Calculated properties

Sc₃Hf₅N₈ (space group No. 166) by r²SCAN -> wavelength (dip in reflectance) 430 nm, reflectance (dip in reflectance) 1 %
HfZrCTe (space group No. 160) by r²SCAN -> wavelength (dip in reflectance) 470 nm, reflectance (dip in reflectance) 36 %
YZnAlGe₂ (space group No. 156) by r²SCAN -> wavelength (dip in reflectance) 570 nm, reflectance (dip in reflectance) 43 %
ZrRuIr₂ (space group No. 123) by r²SCAN -> wavelength (dip in reflectance) 480 nm, reflectance (dip in reflectance) 49 %
Ti3PdO (space group Pm-3m) by r²SCAN -> wavelength (dip in reflectance) 450 nm, reflectance (dip in reflectance) 40 %
Sr₂Pd₃P₃ (space group No. 71) by r²SCAN -> wavelength (dip in reflectance) 540 nm, reflectance (dip in reflectance) 35 %
Ba₅Mg₄Zn₄ (space group No. 87) by r²SCAN -> wavelength (dip in reflectance) 460 nm, reflectance (dip in reflectance) 54 %
Ba2MgZn (space group Fm-3m) by r²SCAN -> wavelength (dip in reflectance) 700 nm, reflectance (dip in reflectance) 47 %
KCdIn6 (space group P4/mmm) by r²SCAN -> wavelength (dip in reflectance) 490 nm, reflectance (dip in reflectance) 62 %
GdRuGa₃ (space group No. 221) by r²SCAN -> wavelength (dip in reflectance) 400 nm, reflectance (dip in reflectance) 42 %
Ca₂Ir₂Al (space group No. 71) by r²SCAN -> wavelength (dip in reflectance) 440 nm, reflectance (dip in reflectance) 40 %
Hf₂MoPt (space group No. 225) by r²SCAN -> wavelength (dip in reflectance) 440 nm, reflectance (dip in reflectance) 46 %
Ba₃Zn₉In₂ (space group No. 71) by r²SCAN -> wavelength (dip in reflectance) 670 nm, reflectance (dip in reflectance) 61 %
Ca₂NiO₃Br (space group No. 129) by r²SCAN+U+rVV10 -> wavelength (dip in reflectance) 690 nm, reflectance (dip in reflectance) 9 %
CaMg₂Ga₄ (space group No. 15) by r²SCAN -> wavelength (dip in reflectance) 490 nm, reflectance (dip in reflectance) 57 %
CuInGa (space group P4/nmm) by r²SCAN -> wavelength (dip in reflectance) 700 nm, reflectance (dip in reflectance) 59 %
CsNi2F6 (space group Fd-3m) by r²SCAN+U -> wavelength (dip in reflectance) 700 nm, reflectance (dip in reflectance) 0.0 %
YNiAs (space group No. 187) by r²SCAN -> wavelength (dip in reflectance) 450 nm, reflectance (dip in reflectance) 25 %
Mg2Pd9Zn (space group P4/mmm) by r²SCAN -> wavelength (dip in reflectance) 510 nm, reflectance (dip in reflectance) 58 %
La6CoRuSn2 (space group I4/mmm) by r²SCAN -> wavelength (dip in reflectance) 490 nm, reflectance (dip in reflectance) 44 %
CaCu₂Ga (space group No. 166) by r²SCAN -> wavelength (dip in reflectance) 480 nm, reflectance (dip in reflectance) 43 %
Ca₂Ru₂Si₂B (space group No. 12) by r²SCAN -> wavelength (dip in reflectance) 540 nm, reflectance (dip in reflectance) 40 %
CeMg (space group No. 123) by r²SCAN -> wavelength (dip in reflectance) 500 nm, reflectance (dip in reflectance) 51 %
La₃Pd₃Au₂ (space group No. 189) by r²SCAN -> wavelength (dip in reflectance) 560 nm, reflectance (dip in reflectance) 38 %